Simulation summary

bare monoclinic ZrO2(-111), surface Zr atom (bonded to 6 O, and to Cl of the adsorbate; 1.1 Å below the adsorbate-free surface's top heavy atom; one of 2 alike) beside intact adsorbed SiHCl3, coverage 0.75 per nm² / r²SCAN+rVV10 (remark: at best metastable, as a reacted form is lower) / minimum bond distance r_min(Zr–O) 2.06 angstrom / longest Zr–O bond length 2.28 angstrom / interatomic distance of the Zr-Cl bond (substrate to adsorbate) 2.71 angstrom